DFT results

amorphous phase of GeSe, reaction Ge-Se + H2O → Ge-OH + H-Se of one molecule with one Ge-Se bond, typical-bond average, N = 2 by r2SCAN+rVV10 (remark: barely checked against measurements; a learned potential made the glass; probably about 0.2 eV too low, to judge by coupled cluster on molecules; many such bonds gave no path) => ΔE‡ (relative to the separated gas molecule and glass) 1.48 eV
compacted SiO₂ glass, reaction Si-O + H2 → Si-H + H-O of one molecule with one Si-O bond, at a typical Si–O–Si linkage of 131°, breaking bond 1.63 Å, target Si bonded to 4 O, leaving O to 2 Si by PBE0-D3(BJ) on r2SCAN+rVV10 geometries (remark: barely checked against measurements; the glass is a bond-switching model; probably about 0.2 eV too low, to judge by coupled cluster on molecules; a higher saddle may lie on the way) => ΔE‡ (relative to the separated gas molecule and glass) 2.61 eV, reaction barrier measured from the molecule's most stable state beside the bond 2.64 eV